| Formula | Space group | Case | Functional | Result |
|---|---|---|---|---|
| YMn2Si2 | I4/mmm | Mo on the Mn site (Mo(Mn)), 1 out of 10 | DFT (PBEsol) | lattice constant a 3.847 Å; lattice constant c 10.37 Å; mean distance from the doped site to its 4 nearest neighbours 2.458 Å; change in volume per atom 1.483 % |
| Nb2Cu3Al | P63/mmc | - | r2SCAN meta-GGA | lattice constant a 4.954 Å; lattice constant c 7.937 Å |